Computed values

Formula; Symmetry; System; Method; Remark; Result
Ta5Rh4Pt; P4/mmm; (110) surface, 8.0 Å film; vdW-DF3-opt1; -; work function φ 4.72 eV
Co3Zn (10-10); R-3m, #166; 5.8 Å thick; HSE06; doubtful: it includes the strain energy of another functional's geometry; surface energy σ 1.72 J m-2
NaAgF2; P63/mmc, #194; Na(Ag)^0 center, 32-atom simulation cell, with respect to the elemental phases; HSE06; doubtful: it includes the strain energy of another functional's geometry; E_f -3.31 eV
LiNbO3-type ZnGeO3; R3c; Fe substituting for Zn, 1 in 8; r²SCAN+rVV10; -; largest single-site spin moment (m_max) 3.531 μ_B
Ca2AuO2Br (11-20); R-3m, #166; 9.4 Å thick; r2SCAN; -; ionisation energy 4.32 eV
TiPd2; -; (001) film, about 9 Å thick, with Au for the outermost Pd; r2SCAN; -; work function φ 5.08 eV
Ca6IrAg5; C2/m; Pd substituting for Ag (next to 8 Ca), 1 in 15; HISS; -; density of states N(E) averaged over approximately E_F ± 0.4 eV 0.403 states/eV per atom
TiVFeCo (110); F-43m, #216; 4.1 Å thick; BEEF-vdW; -; "density of states N(E) averaged over approximately E_F ± 0.2 eV 1.215 states/eV per atom; largest single-site spin moment (m_max) 0.000 μ_B"
Li2IrCl6; R-3; sheet, 2 layers; rVV10; -; work function φ 7.05 eV
Sn2Cr3Se8; C2/m, #12; v(Sn)^0 center, 26-atom host supercell; r2SCAN; -; "density of states N(E) averaged over approximately E_F ± 0.4 eV 0.267 states/eV per atom; spin polarization around the Fermi energy 39.79 %; M_tot per cell 15.3 μ_B; largest single-site spin moment (m_max) 3.145 μ_B"
LaTl5Te4; C2/m, #12; -; r2SCAN; -; formation enthalpy -0.73 eV atom⁻¹
Y2Pt4AgAl3; P-4m2, #115; -; r2SCAN; -; formation enthalpy -1.06 eV atom⁻¹
Ni2Cu4Al9; P-3m1, #164; Al(Cu)^0 center (next to 8 Al and 3 Cu), 45-atom simulation cell, with respect to the elemental phases; MACE-MPA-0 (machine-learned potential); -; E_f 1.40 eV
Fr8Hg2AsP3; Pm; -; PBEsol; doubtful: it relaxed to a cell whose proportions differ from the given one's by over 8%; average volume per atom 45.4 A^3/atom
Ba2GeTe5; Cm, #8; v(Ge)^0 center, 32-atom simulation cell, with respect to the elemental phases; HSE06; doubtful: it includes the strain energy of another functional's geometry; E_f 0.57 eV
Al4NP2As; Pmm2, #25; -; r2SCAN; -; "a 3.725 Å; unit-cell parameter b 3.731 Å; c 10.28 Å"